First-principles data

Q: What does PBEsol give for the V_B⁰ defect in Re2AlB2 (Cmmm, no. 65) (25 atoms per supercell, pure elements as reference)?
A: The defect formation energy is -0.77 eV.

Q: What does r2SCAN give for the V_Ti⁰ defect (site 2 of 4) in Ti8Si7Ge (P2/m, no. 10) (32 atoms per supercell, pure elements as reference)?
A: The defect formation energy is 1.57 eV.

Q: What does r²SCAN+SOC give for the H_i⁰ defect in TaNbC2 (R-3m, no. 166) (28 atoms per supercell, pure elements as reference)?
A: The defect formation energy is 1.81 eV.

Q: What does vdW-DF2 give for the V_Sr⁰ defect in cubic perovskite strontium chromite (Pm-3m, no. 221) (40 atoms per supercell, pure elements as reference) (remark: doubtful: it includes the strain energy of another functional's geometry)?
A: The defect formation energy is 7.08 eV.

Q: What does PBEsol give for the V_Cd⁰ defect (site 2 of 3) in CdZnO2 (P3m1, no. 156) (36 atoms per supercell, pure elements as reference)?
A: The defect formation energy is 4.56 eV.

Task: estimate the MACE-MPA-0 (machine-learned potential) result for the Ge_Si⁰ defect (next to 1 Ge, 2 Si and 1 Sn) in Sn2GeSi5 (Pmm2, no. 25) (32 atoms per supercell, pure elements as reference).
Answer: defect formation energy -0.06 eV

Task: estimate the PBE result for a neutral Pd vacancy in B2 AlPd (Pm-3m) (32-atom cell, Al-rich) (remark: doubtful: it includes the strain energy of another functional's geometry).
Answer: defect formation energy -0.05 eV

Task: estimate the optB88-vdW result for a neutral In-on-Ta antisite in Ta6InSn (Pm-3) (32-atom cell, from the pure elements) (remark: doubtful: it includes the strain energy of another functional's geometry).
Answer: defect formation energy 0.39 eV

Task: estimate the r2SCAN result for the Te_Bi⁰ defect in maslovite (PtBiTe) (24 atoms per supercell, pure elements as reference).
Answer: defect formation energy 0.31 eV

Task: estimate the revPBE result for the Si_C⁰ defect (site 1 of 6) in PbSi5C6 (P3m1, no. 156) (36 atoms per supercell, pure elements as reference) (remark: doubtful: it includes the strain energy of another functional's geometry).
Answer: defect formation energy 3.48 eV

Task: estimate the r²SCAN+SOC result for a neutral N vacancy (next to 2 Hf, 2 Ti and 2 Zr) in Hf2ZrTi2N5 (C2/m) (30-atom cell, from the pure elements) (remark: doubtful: it includes the strain energy of another functional's geometry).
Answer: defect formation energy 3.41 eV

Q: What does PBEsol give for the Cd_Hg⁰ defect in CdHgZn2S4 (P3m1, no. 156) (32 atoms per supercell, pure elements as reference)?
A: The defect formation energy is -0.88 eV.

Q: What does SCAN give for the V_Sr⁰ defect in strontium pyrotantalate (Fd-3m, no. 227) (44 atoms per supercell, pure elements as reference) (remark: doubtful: it includes the strain energy of another functional's geometry)?
A: The defect formation energy is 8.91 eV.

Q: What does PET-MAD-S 1.6 (machine-learned potential) give for the V_Nb⁰ defect in Ti2NbN3 (I4/mmm, no. 139) (30 atoms per supercell, pure elements as reference)?
A: The defect formation energy is 0.62 eV.

Q: What does PET-OMAD-S (machine-learned potential) give for the V_Ge⁰ defect (site 1 of 3) in W4Ge3Si5 (Cm, no. 8) (36 atoms per supercell, pure elements as reference)?
A: The defect formation energy is 1.46 eV.

Task: estimate the SevenNet-l3i5 (machine-learned potential) result for the C_i⁰ defect in fcc ruthenium metal (27 atoms per supercell, pure elements as reference).
Answer: defect formation energy 1.03 eV

Q: What does PET-MAD-S 1.6 (machine-learned potential) give for the V_N⁰ defect (site 3 of 4) in Hf3Nb5N8 (Pmm2, no. 25) (32 atoms per supercell, pure elements as reference)?
A: The defect formation energy is 2.87 eV.

Q: What does PBEsol give for a neutral As vacancy (site 2 of 2) in Ga5P3As2 (Cm) (30-atom cell, from the pure elements) (remark: doubtful)?
A: The defect formation energy is 2.74 eV.

Task: estimate the PET-OMat-S (machine-learned potential) result for a neutral Si interstitial in Ge3Si5 (Pm) (32-atom cell, Ge-rich).
Answer: defect formation energy 3.46 eV

Q: What does PBEsol give for the V_Al⁰ defect in GaAlP2 (P-4m2, no. 115) (32 atoms per supercell, pure elements as reference)?
A: The defect formation energy is 4.97 eV.

Q: What does PET-OMAD-S (machine-learned potential) give for a neutral H interstitial in HfWO5 (Pm) (under -1% of biaxial strain in the (001) plane (on the ordered crystal's own axes), 28-atom cell, from the pure elements)?
A: The defect formation energy is -1.40 eV.

Task: estimate the LDA result for the V_B⁰ defect (next to 6 B) in boron subphosphide (R-3m, no. 166) (supercell of 28 atoms, under phosphorus-rich conditions) (remark: doubtful: it includes the strain energy of another functional's geometry).
Answer: defect formation energy 4.69 eV

Q: What does rVV10 give for the Se_Bi⁰ defect (site 1 of 4) in Bi4Se3Te3 (Cm, no. 8) (30 atoms per supercell, pure elements as reference)?
A: The defect formation energy is 1.85 eV.

Task: estimate the PBEsol result for a neutral Ba vacancy in Ba2TiTaO6 (P4/mmm) (30-atom cell, from the pure elements).
Answer: defect formation energy 3.45 eV

Task: estimate the SevenNet-l3i5 (machine-learned potential) result for the V_Se⁰ defect (4-fold site) in lacunar spinel GaTa4Se8 (26 atoms per supercell, pure elements as reference).
Answer: defect formation energy 2.63 eV

Task: estimate the PBE result for a neutral Si vacancy (next to 3 Mo, 5 Si and 2 W) in W2MoSi6 (C222) (36-atom cell, from the pure elements).
Answer: defect formation energy 0.98 eV

Q: What does r2SCAN give for the Cu_i⁰ defect in AgTaS3 (Cmcm, no. 63) (30 atoms per supercell, pure elements as reference) (remark: doubtful: it includes the strain energy of another functional's geometry)?
A: The defect formation energy is 0.88 eV.

Q: What does PBEsol give for a neutral Co vacancy (next to 6 Co, 1 Ge and 6 Si) in Co4GeSi3 (R3) (32-atom cell, from the pure elements)?
A: The defect formation energy is 1.53 eV.

Task: estimate the PBE+D3(BJ) result for a neutral Se vacancy (site 2 of 7) in Hf3TaSe7Te (P3m1) (36-atom cell, from the pure elements).
Answer: defect formation energy 2.66 eV

Task: estimate the SevenNet-0 (machine-learned potential) result for a neutral Li interstitial in GeSi7 (R3m) (under +1% of biaxial strain in the (0001) plane ({111} on the underlying cubic axes), 32-atom cell, from the pure elements).
Answer: defect formation energy -0.11 eV

Q: What does PBEsol give for the Hf_Al⁰ defect (site 2 of 4) in Al4HfZrC5 (R3m, no. 160) (33 atoms per supercell, pure elements as reference)?
A: The defect formation energy is -0.46 eV.

Q: What does PET-OMat-S (machine-learned potential) give for the V_Fe⁰ defect (site 1 of 2) in Fe3CoB4 (Amm2, no. 38) (24 atoms per supercell, pure elements as reference)?
A: The defect formation energy is 1.76 eV.